Computed values

Compound  Space group  Case  Theory  Remark  Result
tetragonal strontium copper phosphide (SrCu2P)  I-4m2, tetragonal  -  PBEsol  -  density of states within about 0.2 eV of the Fermi level 0.484 states/eV per atom; mean Fermi velocity 3.967 10⁵ m/s; shear modulus (Hill average) 31.75 GPa; Young's modulus (Hill average) 83.50 GPa; elastic constant C11 160.2 GPa; elastic constant C12 33.47 GPa
trigonal SnSbAsO6  P312, trigonal  -  HSE06  -  formation energy -1.25 eV per atom
YCo2BSi  I4mm  -  PBEsol  -  resistivity at 300 K 12.1 μΩ cm
trigonal Hf3PtS3Se5  P3m1, trigonal  -  LDA  doubtful: the gap is so narrow that the bands may be inverted  mean electron effective mass 0.49 electron masses
orthorhombic As2ZrO5  Cmc2_1, orthorhombic  -  HSE06  -  calculated band gap 3.87 eV
Cd2Be2S3Se  R3m  -1% uniaxial strain along [1-100]  MACE-MPA-0 (machine-learned potential)  -  energy relative to the unstrained cell 0.414 meV/atom; uniaxial stress, positive in tension -0.634 GPa
tetragonal cesium rubidium rhenium oxide (CsRb2ReO4)  I-4, tetragonal  biaxial ε_∥ = +0.8%, (001) plane  r2SCAN  -  energy relative to the unstrained cell 0.462 meV/atom; mean in-plane stress, positive in tension 0.420 GPa
Zr2Co2Ag  Immm  +1.5% biaxial strain in the (001) plane  r2SCAN  without LO-TO splitting  highest zone-center phonon frequency 296 cm⁻¹
cubic intermetallic Hf2ZnGa  Fm-3m, cubic  -  PET-MAD-S 1.6 (machine-learned potential)  -  volume 17.7 Å³ per atom
tetragonal intermetallic SrIr2In2  I4/mmm, tetragonal  -  r2SCAN  -  density of states within about 0.2 eV of the Fermi level 0.430 states/eV per atom; shear modulus (Hill average) 33.44 GPa; Young's modulus (Hill average) 90.91 GPa; elastic constant C11 151.8 GPa; elastic constant C12 63.12 GPa; elastic constant C13 95.05 GPa
tetragonal intermetallic MnCo7  P4/mmm, tetragonal  -  PBEsol  -  formation energy 0.06 eV per atom
Al3B2P4Sb  R3m  -  PBEsol  -  formation energy -0.07 eV per atom
tetragonal Cd3Mn2SeTe4  I-4m2, tetragonal  -  PBEsol  not the ground state  shear modulus (Hill average) 12.97 GPa; Young's modulus (Hill average) 35.45 GPa; elastic constant C11 67.95 GPa; elastic constant C12 31.16 GPa; elastic constant C13 38.85 GPa; elastic constant C33 49.33 GPa
orthorhombic intermetallic TiIrRhCu  Pmmm, orthorhombic  -  PBEsol  -  volume 13.4 Å³ per atom
hexagonal yttrium silver gold telluride (Y2AgAuTe)  P-6m2, hexagonal  under 6 GPa pressure  PBEsol  -  density of states within about 0.2 eV of the Fermi level 1.002 states/eV per atom
trigonal yttrium aluminum nitride (YAlN2)  P3m1, trigonal  -  LDA  doubtful: it includes the strain energy of another functional's geometry  formation energy -1.50 eV per atom